Simulation summary

Calculations on C₁₈H₁₀CrO₅ (space group P1̄) with r2SCAN+rVV10 shifted to the HSE06 gap yield a threshold energy for direct absorption of 1 per micrometer of 2.89 eV, a theoretical onset energy in excess of the band gap Eg of 0.03 eV, a threshold energy for direct absorption of 10 per micrometer of 2.94 eV, a direct absorption coefficient at 589 nm of 0.00 per μm and a photovoltaic efficiency limit of a 0.5 μm film from direct optical transitions of 5.5 %.
Calculations on Zr₂Se₃ (space group P2₁/m) with r²SCAN yield an elastic stiffness C44 of 47.3 GPa, an elastic stiffness C55 of 37.7 GPa, an elastic stiffness C66 of 29.7 GPa, an elastic stiffness C15 of -1.1 GPa, an elastic stiffness C25 of 9.4 GPa and an elastic stiffness C35 of 19.8 GPa.